Simulation summary

C8H9NOS (P-1), at 1.5 GPa | SCAN+rVV10 | hole mass (harmonic mean over directions): 2.389 m_e